First-principles data

We ran DFT-PBEsol on Mg4Cu4SnSb3 (P-43m) and found that its ΔH$_{f}$ is -0.3 eV atom⁻¹.
We ran DFT-PBEsol on HfSc$_{2}$N$_{3}$ (#71) and found that its ΔH$_{f}$ is -2.1 eV atom⁻¹.
We ran vdW-DF on ZnCdCa$_{2}$Se$_{2}$S$_{2}$ (#5) and found that its ΔH$_{f}$ is -1.4 eV atom⁻¹.
We ran DFT-PBEsol on Ga$_{5}$N$_{4}$Sb (#119) and found that its ΔH$_{f}$ is -0.3 eV atom⁻¹.
When chalcopyrite ZnSiN$_{2}$ is calculated with GAM (remark: doubtful: it includes the strain energy of another functional's geometry), the ΔH$_{f}$ is -0.5 eV atom⁻¹.
We ran DFT-PBEsol on Sn$_{2}$ZnBeSb$_{3}$P (#1) and found that its ΔH$_{f}$ is 0.0 eV atom⁻¹.
We ran DFT-r2SCAN on ordered CdSe$_{0.2}$Te$_{0.8}$ (#119) and found that its ΔH$_{f}$ is -0.6 eV atom⁻¹.
When GaCo$_{2}$Sc$_{3}$ (#123) is calculated with DFT-PBEsol, the ΔH$_{f}$ is -0.5 eV atom⁻¹.
When VTa$_{2}$SiC$_{4}$ (#156) is calculated with DFT-PBEsol, the ΔH$_{f}$ is 0.1 eV atom⁻¹.
We ran N12 on Mg$_{2}$SrH$_{6}$ (#123) and found that its ΔH$_{f}$ is -0.2 eV atom⁻¹.
We ran DFT-r2SCAN on Al$_{3}$InP$_{2}$As$_{2}$ (#156) and found that its ΔH$_{f}$ is -0.6 eV atom⁻¹.
When NbKTe$_{2}$ (#194) is calculated with PET-OMat-S+D3(BJ) (machine-learned potential), the ΔH$_{f}$ is -0.7 eV atom⁻¹.